Calculated properties

formula, case, method, result
"h-BN-like ZnO with 8.33% Be substitution on the cation sublattice, layers constrained to be planar", "wz (0001) in-plane lattice, ε∥ = +3%, 1 SQS, Zn₄₄Be₄O₄₈", r2SCAN+rVV10, effective coordination number of Zn 3.7; mean bond length of Zn 1.957 Å; effective coordination number of Be 3.0; mean bond length of Be 1.591 Å; effective coordination number of O 3.2; mean bond length of O 1.881 Å
"Pca2₁ ZrO₂ with 3.12% Zn on cation sites, compensated by vacancies on 1.56% of O sites", "(001) film, εxx = εyy = +2%, single SQS cell (Zr₃₁ZnO₆₃)", r2SCAN+rVV10, effective coordination number of Zn 5.0; mean bond length of Zn 2.084 Å; effective coordination number of Zr 6.5; mean bond length of Zr 2.151 Å; effective coordination number of O 3.3; mean bond length of O 2.150 Å
rock salt ZnO with Co on 8.33% of the cation sites, "stress-free, one quasi-random Zn44Co4O48 cell", r2SCAN+rVV10, effective coordination number of Zn 6.0; mean bond length of Zn 2.126 Å; effective coordination number of Co 6.0; mean bond length of Co 2.125 Å; effective coordination number of O 6.0; mean bond length of O 2.126 Å
NaCl-type ZnO with sodium substituting for 8.33% of the cations and charge-balancing vacancies at 4.17% of the oxygen positions, "zero stress, one Zn₄₄Na₄O₄₆ special quasirandom structure (SQS)", r2SCAN+rVV10, effective coordination number of Zn 5.6; mean bond length of Zn 2.110 Å; effective coordination number of Na 6.0; mean bond length of Na 2.285 Å; effective coordination number of O 5.8; mean bond length of O 2.119 Å
"h-BN-like Zn₀.₆₇Mg₀.₃₃O with 8.33% In and 4.17% compensating vacancies on the cation sublattice, constrained to be planar", "zero stress, one Zn₂₆Mg₁₆In₄O₄₈ special quasirandom structure (SQS)", r2SCAN+rVV10, effective coordination number of Zn 4.6; mean bond length of Zn 2.036 Å; effective coordination number of Mg 4.7; mean bond length of Mg 2.024 Å; effective coordination number of In 4.7; mean bond length of In 2.105 Å
gallium-doped wurtzite ZnO (12.5% of the cation sites) with 6.25% compensating cation vacancies, "zero stress, one Zn₃₉Ga₆O₄₈ special quasirandom structure (SQS)", r2SCAN+rVV10, effective coordination number of Zn 3.9; mean bond length of Zn 1.963 Å; effective coordination number of Ga 4.0; mean bond length of Ga 1.866 Å; effective coordination number of O 3.7; mean bond length of O 1.946 Å
rock salt-type ZnS:Ca (33.3% of cations), "zero stress, one Zn₃₂Ca₁₆S₄₈ special quasirandom structure (SQS)", r2SCAN+rVV10, effective coordination number of Zn 4.6; mean bond length of Zn 2.463 Å; effective coordination number of Ca 5.8; mean bond length of Ca 2.778 Å; effective coordination number of S 4.6; mean bond length of S 2.536 Å